First-principles data

## La8As4PSe3 [R-3m]
r2SCAN+rVV10 results
interband ε2 (0.5 eV): 1.4
interband ε2 (0.75 eV): 0.53
interband ε2 (1 eV): 0.29
interband ε2 (1.25 eV): 0.18
interband ε2 (1.5 eV): 0.18
interband ε2 (2 eV): 3.2

## La5InS4 [I4/m]
r2SCAN+rVV10 results
interband ε2 (0.5 eV): 39
interband ε2 (0.75 eV): 19
interband ε2 (1 eV): 23
interband ε2 (1.25 eV): 18
interband ε2 (1.5 eV): 12
interband ε2 (2 eV): 6.9

## CaY2InO [P4/mmm]
r2SCAN results
interband ε2 (0.5 eV): 1.5
interband ε2 (0.75 eV): 0.87
interband ε2 (1 eV): 10
interband ε2 (1.25 eV): 23
interband ε2 (1.5 eV): 25
interband ε2 (2 eV): 21

## BaMg3Sn2 [C2/m]
r2SCAN results
interband ε2 (3 eV): 19
interband ε2 (5 eV): 3.7

## TiCo2Al3 [P4/mmm]
r2SCAN results
interband ε2 (3 eV): 12
interband ε2 (5 eV): 8.8

## ordered SnTe0.2Se0.8 [C2/m]
r2SCAN+rVV10 results
interband ε2 (3 eV): 18
interband ε2 (5 eV): 3.7

## Ca2CuIn3 [Pmm2]
r2SCAN results
interband ε2 (3 eV): 10
interband ε2 (5 eV): 4.9

## Sc2PtS [Cmcm]
r2SCAN results
interband ε2 (0.5 eV): 52
interband ε2 (0.75 eV): 30
interband ε2 (1 eV): 11
interband ε2 (1.25 eV): 9.2
interband ε2 (1.5 eV): 8.5
interband ε2 (2 eV): 8.6